First-principles data

1. Ca2PtNi3 (R-3m), Ba substituting for Ca, 1 in 8: hybrid DFT (HSE06) DOS within ~0.4 eV of EF 0.437 states/eV per atom
2. lithium calcium antimonide LiCaSb (Pnma): DFT-PBEsol onset of the high-absorption region (α ≥ 10/μm) 1.831 eV, reflectivity at 589 nm 43.22 %, 589 nm refractive index 4.624, optical extinction coefficient at a wavelength of 589 nm 0.970, 193 nm refractive index 0.874, optical extinction coefficient at a wavelength of 193 nm 1.931
3. hexagonal La₂O₃: HISS+SOC computed electronic band gap 5.92 eV; vs experimental value: band gap = 6.0 eV (indirect, approximate)
4. Ba3 La1 O8 Ru1 Zn1 (Amm2): hybrid DFT (HSE06) largest single-site spin moment (m_max) 2.094 μB
5. Mo2SSe3 (Pmc21), sheet, 1 layer: optB86b-vdW (remark: doubtful) EA 4.18 eV
6. (100)-oriented intermetallic HfZr₂Ga₂ surface (P4/mbm), 3.6 Å thick: r2SCAN+SOC work function φ 3.80 eV
7. Ga2 S1 Se1 Te1 (Cm): DFT (r2SCAN) atomic volume 26.7 Å3/atom
8. Ge4 Se1 Te3 (Cm): DFT-PBEsol computed max. energy gap near EF 0.451 eV, computed energy separation between the highest filled and lowest empty states 0.451 eV